HSEsol run on Rb2ZnGeSe4 [I-42m] finished: calculated min. direct gap = 3.05 eV, calculated Eg^SOC = 2.52 eV, theoretical density = 4.73 g/cm^3, energy relative to competing phases = 21 meV per atom
hybrid DFT (HSE06) run on SrCaNCl [R3m] finished: calculated band gap = 3.14 eV
the study of doping limits (r²SCAN, against HSE06's band edges) run on SrCaCuSF3 [P4/nmm] finished: n-type doping limit below the CBM = 1.87 eV
r²SCAN+U run on LiNi2MnO4 [Cmmm] finished: ΔEf = -1.68 eV atom⁻¹
DFT (r2SCAN) run on Na3ScIn2S6 [C2/m] finished: volume = 20.8 Å^3/atom
r²SCAN+rVV10 run on ilmenite potassium metaantimonate finished: magnetic moment per atom = 0.00 μB/atom
DFT (r2SCAN) run on Ag2SO2 [P2_13] finished: magnetic moment per atom = 0.00 μB/atom
r²SCANh run on Pb16Zr3Ti12TeO48 [I4mm] finished: ΔEf = -2.47 eV atom⁻¹
DFT (r2SCAN) run on RuTeSe [P2_13] finished: theoretical density = 8.53 g/cm^3, energy relative to competing phases = 16 meV per atom, cohesive energy = 4.14 eV atom⁻¹
HSE06+D3 run on CaPt17S36 [P2/m] finished: calculated band gap = 1.00 eV
DFT (r2SCAN) run on La4MgBi2 [I-42d] finished: ΔEf = -0.68 eV atom⁻¹
derived from HSE06, and from the study of doping limits (r²SCAN+rVV10, against HSE06's band edges) run on CdTeI6 [R3] finished: energy span from the hole-doping limit to the electron-doping limit = 0.84 eV
r²SCAN+rVV10 run on Rb2NaLiCa4I12 [C2/m] finished: volume = 42.1 Å^3/atom
DFT (r2SCAN) run on CaHf2N3 [Immm] finished: volume = 14.0 Å^3/atom
r²SCAN+rVV10 run on RaSn12Te13 [R-3] finished: shear modulus μ = 24 GPa, Young modulus = 61 GPa
DFT (r2SCAN) run on Ca4Pt2Si [P4/mmm] finished: volume = 24.8 Å^3/atom